Calculated properties

| formula | space group | case | theory | work function [eV] |
|---|---|---|---|---|
| CaV$_4$O$_6$ | Cmcm, orthorhombic | (010) slab, terminated by 2 O over O | DFT-r2SCAN | 4.3 |
| Y$_2$AuAl$_6$Si$_4$ | R$\bar{3}$m, rhombohedral | (10$\bar{1}$4) slab, terminated by Si over YAl$_2$ | DFT-r2SCAN | 4.1 |
| Ba$_3$MgO | Pm$\bar{3}$m, cubic | (111) slab, terminated by Ba$_3$Mg over O | r2SCAN+rVV10 | 2.8 |
| Hf$_2$AlN | R$\bar{3}$m, rhombohedral | (10$\bar{1}$1) slab, terminated by Hf over N | DFT-r2SCAN | 4.0 |
| HoZrSb | I4/mmm, tetragonal | (103) slab, terminated by a half layer of Zr over Sb | r2SCAN+rVV10 | 3.8 |
| Y9In3N2 | P-3m1 | (10-11) surface, ending in Y6N2 over Y3In3 | DFT-r2SCAN | 3.2 |
| TiCrAs | P$\bar{6}$2m, hexagonal | (0001) slab, terminated by Ti$_3$As over Cr$_3$As$_2$ | DFT-r2SCAN | 3.5 |
| PrRh3B | No. 221 | (110)-oriented surface, top layer 2 Rh, then PrRhB | DFT-r2SCAN | 4.0 |
| anti-Th3P4-type Yb$_4$As$_3$ | - | (110) slab, terminated by a half layer of As over YbAs | r2SCAN+rVV10 | 3.9 |
| Cr$_{23}$C$_6$ | Fm$\bar{3}$m, cubic | (111) slab, terminated by 3 Cr over 3 Cr and 3 C | DFT-r2SCAN | 4.0 |
| Sc2Rh5ZnB2 | P4/mbm | (100) surface, ending in B over Rh | DFT-r2SCAN | 4.8 |
| Sr$_3$Al$_2$Si$_2$ | Immm, orthorhombic | (001) slab, terminated by Sr over Si | DFT-r2SCAN | 1.8 |
| Zr$_6$MnGe$_2$ | P$\bar{6}$2m, hexagonal | (11$\bar{2}$0) slab, terminated by Zr over 2 Zr | DFT-r2SCAN | 3.5 |
| Sc4InAl3 | Pmma | (110) surface, ending in Sc2InAl over Sc2Al2 | DFT-r2SCAN | 3.6 |
| L12 Cu$_3$Zn | - | (110) slab, terminated by a half layer of Cu over CuZn | DFT-r2SCAN | 4.5 |
| SmRh2B2C | I4/mmm | (001) surface, ending in SmC over B | DFT-r2SCAN | 3.4 |
| ZrVP | Pnma, orthorhombic | (100) slab, terminated by P over V | DFT-r2SCAN | 4.6 |
| Sc6CN2 | C2/m | (001) surface, ending in N over Sc, Sc and N | DFT-r2SCAN | 3.8 |
| D022 NbNi$_3$ | - | (101) slab, terminated by Ni over Nb | DFT-r2SCAN | 4.7 |
| HfV$_2$ | I4$_1$22, tetragonal | (110) slab, terminated by Hf over 2 V | DFT-r2SCAN | 3.6 |
| Cu$_2$CdIn$_2$Se$_5$ | Cm, monoclinic | (100) slab, terminated by CdSe over In | r2SCAN+rVV10 | 3.3 |
| K$_4$Ru$_2$OCl$_{10}$ | I4/mmm, tetragonal | (103) slab, terminated by a half layer of KO over 2 Cl | r2SCAN+rVV10 | 5.3 |
| Zr$_2$TiAg | P4/mmm, tetragonal | (100) slab, terminated by a half layer of TiAg over 2 Zr | DFT-r2SCAN | 3.6 |
| TbRhIn$_5$ | P4/mmm, tetragonal | (100) slab, terminated by 3 In over TbRhIn$_2$ | DFT-r2SCAN | 4.4 |